First-principles data

## first intermediate in the aqueous cleavage of the Si-H bond of SiH(NH2)2-H (a cluster model of hydrogen-rich nitride or polysilazane) by OH⁻, 3 further explicit waters, etchant at 1 mol/L, associative path; at this point: adduct
ωB97M-V/SMD//B3LYP-D4 results
Si-H Wiberg bond order (bond to the leaving group): 0.75
intrinsic atomic orbital charge on the central Si: 1.26 e
intrinsic atomic orbital charge on the leaving H: -0.34 e
Si-O Wiberg bond order (new bond): 0.46

## abstraction reaction Ga(C2H5)3 + Br → Ga(CH3CH)(C2H5)2 + HBr in the gas phase
ωB97X-D3(BJ) results
activation entropy at 298 K and 1 bar (from separated reactants, doublet path): -93.4 J/(mol K)
zero-point contribution to the activation enthalpy (from separated reactants, doublet path): -15.7 kJ/mol

## the reactant complex of the gas-phase protolysis HfI4 + CH3CH(CH3)OH → Hf(CH3CH(CH3)O)I3 + HI, singlet
PBE0-D3(BJ)//ωB97X-D3(BJ) results
remark: not checked against measurements
enthalpy at 298 K relative to the separated reactants: -81.7 kJ/mol

## isolated Zn adatom on Ru(10-10)
RPBE results
remark: the same calculation in r2SCAN+rVV10 missed its lab check on barriers; the program warned about an electronic state; the slab's magnetism may be an artefact
hopping diffusion barrier in the easiest direction: 0.232 eV

## Si dangling bond (backed by three O) with Sb in place of the Si near the interface of SiO2 on Si0.75Ge0.25(001) strained to Si, 3.6 Å into the amorphous SiO2 from interface 2
HISS results
remark: one site in one model; shallow levels aren't counted
stable charge across the gap of Si0.75Ge0.25: 0.00 e

## vapor-phase oxidative addition (OA) step PtCl2(CO)2 + Cl2 → PtCl4(CO)2
transition-state theory with Eckart tunneling on r²SCAN-D4//ωB97X-D3(BJ) results
remark: the same calculation in ωB97M-V missed its lab check on rates; spin-contaminated; may be far slower at low pressure
log10 of the rate constant in cm³ molecule⁻¹ s⁻¹ (100 °C, high-pressure limit): -38.4
log10 of the rate constant in cm³ molecule⁻¹ s⁻¹ (200 °C, high-pressure limit): -33.2
log10 of the rate constant in cm³ molecule⁻¹ s⁻¹ (300 °C, high-pressure limit): -29.7
log10 of the rate constant in cm³ molecule⁻¹ s⁻¹ (400 °C, high-pressure limit): -27.2

## W substituting for Cu at the Σ5 (310)[001] symmetric tilt grain boundary in fcc Cu, one W atom per 0.20 nm² of boundary, pulled along its normal at 0 K with the lateral lattice held, 40-site bicrystal 3.6 Å across at its narrowest with boundaries 12 Å apart, strain counted from the clean bicrystal's length
r2SCAN results
distance between the Cu-Cu neighbours that the load stretches most (at 0% strain): 2.57 Å
radius of the largest void, to the nearest nucleus (at 0% strain): 2.0 Å

## aqueous [PdI(H2O)3]⁺, square planar, singlet
ωB97M-V/SMD//B3LYP-D4 with no outer waters results
Wiberg bond order from Pd to I: 0.68
lowest Wiberg bond order from Pd to water: 0.20
highest Wiberg bond order from Pd to water: 0.32

## the gas-phase protolysis Hf(CH3O)(OH)3 + H2O → Hf(OH)4 + CH3OH
ωB97M-V//ωB97X-D3(BJ) results
Eckart tunneling factor at the highest transition state (100 °C): 1
Eckart tunneling factor at the highest transition state (200 °C): 1
Eckart tunneling factor at the highest transition state (300 °C): 1
Eckart tunneling factor at the highest transition state (400 °C): 1

## Zn2SnO4 (P4122) doped with 1.5×10^21 cm^-3 Ce on Zn sites (6.25% substitution), periodic array of neutral dopants, site beside 4 O, at the undoped r2SCAN lattice, site symmetry 2, no spin-orbit coupling
LAK on r²SCAN geometries results
remark: the same calculation in HSE06 missed its lab check
Fermi level above the valence band edge: 3.712 eV
rise of the absorption edge: 1.443 eV
optical effective mass of the electrons: 0.482 m_e
unscreened plasma energy: 2.10 eV

## amorphous SiO2 functionalized with Si-CH3 at 4.1 groups per nm², etch step (*O)2Si(CH3)2 + HF(g) + NH3(g) → (*O)SiF(CH3)2 + *OH + NH3(g) (HF breaking the Si-O back bond, with NH3 as the proton's relay), at the Si that starts bonded to O at 1.64, O at 1.65, C at 1.84 and C at 1.85 Å, whose 1.64 Å bond breaks, 1.45 nm² cell
HSE06-D3(BJ)//r²SCAN+rVV10 with a ωB97M-V cluster correction results
remark: not checked against measurements; one patch of a glass that a learned potential made; one site of one small amorphous model
co-adsorption energy of both molecules before reaction (negative if bound): -1.13 eV

## cubic calcium fluoride, substitutional O on the F site, net spin 1 μB at charge 0 and 0 μB at charge -1
r2SCAN results
remark: such values missed their lab check
emission width at 0 K (electron capture at charge 0): 0.68 eV